Simulation summary

formula & space group & case & functional & result \\
\hline
Fe3 Ga2 In1 Mn6 & #44 & - & r2SCAN & net magnetic moment 0.00 μB/atom \\
Cu1 Li5 Se3 & #44 & - & r2SCANh & calculated least direct gap 3.12 eV; density 3.58 g/cm³; energy above competing phases 9 meV/atom \\
Bi1 Ca1 Hg1 & #186 & - & r2SCAN & net magnetic moment 0.00 μB/atom \\
calcium zirconium borate (CaZr(BO₃)₂) & #148 & - & r2SCAN+U & formation energy -3.26 eV/atom \\
Mn1 O6 Os1 Sr2 & #15 & transition: Curie & PBE force theorem & Curie-Weiss temperature by the force theorem -315 K; magnon bandwidth by the force theorem 228 meV; spin-wave stiffness by the force theorem 1394 meV Å² \\
Br6 Lu1 Y1 & #38 & - & HSE06 & calculated least direct gap 3.97 eV \\
Co1 Fe2 Se4 & #50 & - & r2SCAN & net magnetic moment 0.43 μB/atom \\
Ca2 F6 Sr1 & #164 & - & r2SCAN+rVV10 & net magnetic moment 0.00 μB/atom \\
K3Sc2GaO6 & C2/m & - & r2SCAN & formation energy -2.62 eV/atom \\
Cr3 In1 O8 Zn2 & #5 & - & HSE06 & calculated least direct gap 4.25 eV \\
Ba1 C2 Fe1 O6 & #148 & - & r2SCAN & net magnetic moment 0.00 μB/atom \\
Co2 Cr3 Mo1 S8 & #166 & - & r2SCAN & net magnetic moment 0.43 μB/atom \\
Ge1 Te2 Tl1 & #15 & - & HSE06 & calculated band gap 0.00 eV \\
Cl3 F2 In1 Sr2 & #139 & - & r2SCAN & net magnetic moment 0.00 μB/atom \\
Gd1 N2 S1 V1 & #63 & - & PBE & density 6.38 g/cm³; energy above competing phases 154 meV/atom; cohesive energy 5.78 eV/atom; states at Fermi level 0.38 per eV per atom \\
Ca3 N7 P3 & #13 & gap: G0W0, wavelength: 589, thickness: 500 & r2SCAN & calculated Kane energy of the transition across the least direct gap 0.45 eV \\